Simulation summary

Compound; Space group; Case; Theory; Remark; Result
wurtzite AlN; P63mc; Hf on Al's site next to Sc on Al's site, charge -1, spin 1, about Cs symmetry, nucleus: Al with 4 N at 1.87 to 1.92 Å, 4.63 Å from the atom with the most spin; r²SCAN on HSE06 geometries; -; ∫(ρ↑ − ρ↓) dV over the atom's Voronoi cell 0.010 electrons
indium gallium zinc oxide (InGaZnO4); P2/m, #10; Re atom occupying a Ga lattice site, Ga and Zn ordered in rows, charge +2, spin 1, about Cs symmetry, nucleus: In with 6 O at 2.13 to 2.25 Å, 3.69 Å from the atom with the most spin, mean of 2 alike; PBEsol on HSE06 geometries; -; ∫(ρ↑ − ρ↓) dV over the atom's Voronoi cell 0.008 electrons
beta-trisilicon tetranitride; -; Bi atom occupying a Si lattice site, charge -2, spin 1/2, about Cs symmetry, nucleus: Si with 4 N at 1.71 to 1.74 Å, 5.66 Å from the atom with the most spin, mean of 2 alike; DD-PBE0 on HSE06 geometries; -; ∫(ρ↑ − ρ↓) dV over the atom's Voronoi cell 0.001 electrons
corundum (aluminium oxide); -; complex of a Hf atom occupying an Al lattice site and a Hf atom occupying an Al lattice site, charge +1, spin 1/2, about D3 symmetry, nucleus: O with 3 Al at 1.85 to 2.00 Å and 1 Hf at 2.01 Å, 2.01 Å from the atom with the most spin, mean of 6 alike; r²SCAN on HSE06 geometries; -; ∫(ρ↑ − ρ↓) dV over the atom's Voronoi cell 0.018 electrons
hafnium orthosilicate (HfSiO4); I41/amd, #141; complex of a P atom occupying a Si lattice site and H in an interstitial position, charge -1, spin 1/2, about C1 symmetry, nucleus: Si with 4 O at 1.63 to 1.64 Å, 3.32 Å from the atom with the most spin; DD-PBE0 on HSE06 geometries; this charge is never the stable one; ∫(ρ↑ − ρ↓) dV over the atom's Voronoi cell 0.020 electrons
c-elemental silicon; -; complex of an Au substitutional and Na in an interstitial position, charge +1, spin 1/2, about Cs symmetry, nucleus: Si with 3 Si at 2.28 to 2.47 Å, 1 Au at 2.49 Å and 1 Na at 2.57 Å, 3.84 Å from the atom with the most spin; DD-PBE0 on HSE06 geometries; the ground state is unsure; ∫(ρ↑ − ρ↓) dV over the atom's Voronoi cell -0.001 electrons
monoclinic HfO2; P21/c; Ba on Hf's site next to Nb on Hf's site, charge 0, spin 1/2, about C1 symmetry, nucleus: Nb with 7 O at 1.82 to 2.28 Å, part of the defect, 4.68 Å from the atom with the most spin; DD-PBE0 on HSE06 geometries; this charge is never the stable one; ∫(ρ↑ − ρ↓) dV over the atom's Voronoi cell 0.000 electrons
hafnium zirconate (HfZrO4); Pc, #7; complex of a Sc atom occupying a Hf lattice site and an O-site vacancy, polar orthorhombic phase, Hf and Zr in alternate (001) planes, charge 0, spin 1/2, on the O site with 2 Hf and 1 Zr at a mean 2.11 Å, about C1 symmetry, nucleus: Sc with 6 O at 2.11 to 2.29 Å, part of the defect, 3.91 Å from the atom with the most spin; DD-PBE0 on HSE06 geometries; -; ∫(ρ↑ − ρ↓) dV over the atom's Voronoi cell 0.198 electrons
beta-gallia; C2/m, #12; complex of a Si atom occupying a Ga lattice site and a Zn atom occupying a Ga lattice site, charge +1, spin 1/2, on the Ga site with 4 O at a mean 1.84 Å and the Ga site with 4 O at a mean 1.84 Å, about C1 symmetry, nucleus: Si with 4 O at 1.63 to 1.66 Å, part of the defect, 4.72 Å from the atom with the most spin; PBEsol on HSE06 geometries; -; ∫(ρ↑ − ρ↓) dV over the atom's Voronoi cell 0.000 electrons
wurtzite GaN; P63mc; Fe on Ga's site next to interstitial Be, charge +2, spin 5/2, about Cs symmetry, nucleus: Fe with 4 N at 1.95 to 2.10 Å, part of the defect and with the most spin; DD-PBE0 on HSE06 geometries; -; ∫(ρ↑ − ρ↓) dV over the atom's Voronoi cell 4.076 electrons
4H-carborundum; -; complex of C on the Si site and a Ti atom occupying a Si lattice site, 4H polytype, charge -1, spin 1/2, on the quasi-cubic site of Si and the quasi-cubic site of Si, about C1 symmetry, nucleus: Si with 4 C at 1.84 to 1.90 Å, 3.17 Å from the atom with the most spin; HSE06; -; "∫(ρ↑ − ρ↓) dV over the atom's Voronoi cell 0.009 electrons; s-orbital spin population in the atom's PAW sphere 0.003 electrons; p-projected spin magnetization within the atom's PAW sphere 0.004 electrons"
zinc-blende GaP; F-43m; O on P's site next to a vacancy of Ga, charge -1, spin 1/2, about C1 symmetry, nucleus: Ga with 4 P at 2.34 to 2.38 Å, 2.34 Å from the atom with the most spin; PBEsol on HSE06 geometries; -; ∫(ρ↑ − ρ↓) dV over the atom's Voronoi cell 0.008 electrons
alpha-quartz silicon dioxide; P3221, #154; complex of a S atom occupying an O lattice site and a native O interstitial, charge +1, spin 1/2, about C1 symmetry, nucleus: S with 1 O at 1.57 Å and 1 Si at 2.17 Å, part of the defect and with the most spin; HSE06; -; "∫(ρ↑ − ρ↓) dV over the atom's Voronoi cell 0.684 electrons; s-orbital spin population in the atom's PAW sphere 0.014 electrons; p-projected spin magnetization within the atom's PAW sphere 0.436 electrons; d contribution to the site's PAW-sphere spin magnetisation 0.005 electrons"
zinc-blende SiGe; -; Pd atom occupying a Si lattice site, an ordered alloy, charge -1, spin 1/2, about C1 symmetry, nucleus: Ge with 3 Si at 2.36 to 2.40 Å and 1 Pd at 2.39 Å, 2.39 Å from the atom with the most spin; PBEsol on HSE06 geometries; "not the lowest state that a search found; the ground state is unsure; sensitive to the k-mesh"; ∫(ρ↑ − ρ↓) dV over the atom's Voronoi cell 0.059 electrons
monoclinic zirconium oxide; -; complex of a La atom occupying a Zr lattice site and an O-site vacancy, charge 0, spin 1/2, on the O site with 3 Zr at a mean 2.09 Å, about C1 symmetry, nucleus: La with 7 O at 2.24 to 3.13 Å, part of the defect, 3.38 Å from the atom with the most spin; r²SCAN on HSE06 geometries; -; ∫(ρ↑ − ρ↓) dV over the atom's Voronoi cell 0.190 electrons
zinc-blende InP; F-43m; Cd on In's site next to Cd on In's site, charge -1, spin 1/2, about C2v symmetry, nucleus: Cd with 4 P at 2.54 to 2.60 Å, part of the defect, 2.6 Å from the atom with the most spin, mean of 2 alike; HSE06; probably depends on the cell's size; "∫(ρ↑ − ρ↓) dV over the atom's Voronoi cell 0.029 electrons; s-orbital spin population in the atom's PAW sphere -0.005 electrons; p-projected spin magnetization within the atom's PAW sphere 0.015 electrons; d contribution to the site's PAW-sphere spin magnetisation 0.013 electrons; Nf↑ − Nf↓ in the atom's PAW sphere 0.001 electrons"